Computed values

compound; case; method; remark; Zn 2p3/2 chemical shift referenced to the substrate's own Zn 2p3/2 line [eV]; ΔBE_initial(Zn 2p3/2) vs. substrate peak [eV]; final-state term of ΔEB(Zn 2p3/2) relative to the substrate peak [eV]
bare amorphous InGaZnO4; "surface Zn atom (bonded to 3 O, and to N of the adsorbate; 1.5 Å below the adsorbate-free surface's top heavy atom) beside intact adsorbed Hf(NMe2)4, coverage 0.86 per nm²"; r2SCAN ΔSCF on r2SCAN+rVV10 geometries; "its lab check passed, but had no case like this; one small patch, and a learned potential made the glass; partly dissociated, with a bond stretched by over 18%"; 0.30; 0.45; -0.15